DFT results

HSE06@PBE run on ordered In0.5Ga0.5P (P3m1), (11-20) surface, 8.0 Å film finished: ionization potential = 5.82 eV
PBE run on ordered PbSe0.2Te0.8 (C2/m), (100) surface, 13.2 Å film finished: ionization potential = 4.80 eV
PBEsol+D3 run on ordered Mg0.5Zn0.5Te (R3m), (11-20) surface, 8.8 Å film finished: ionization potential = 5.52 eV
PBE+D3 run on BaCO3 (Pnma), (001) surface, 13.3 Å film finished: ionization potential = 4.08 eV